First-principles data

Si2N2O (space group Cmc21), B on Si's site next to C on N's site, in its lowest form at each charge by HSE06 (remark: the pair may not be bound; the supercell may bias an open shell's anisotropy; its two charges lie on unlike sites or axes; not checked against measurements) -> ε(-1/-2) − E_VBM at ΔV/V = -1.5% (hydrostatic) 4.125 eV, ε(-1/-2) − E_VBM at ΔV/V = +1.5% (hydrostatic) 4.036 eV, defect level E(-1/-2) − Ev, (001) biaxial strain of -2% 4.252 eV, defect level E(-1/-2) − Ev, (001) biaxial strain of +2% 3.959 eV, ε(-1/-2) − E_VBM under [100] uniaxial stress at -1% strain 4.116 eV, ε(-1/-2) − E_VBM under [100] uniaxial stress at +1% strain 4.038 eV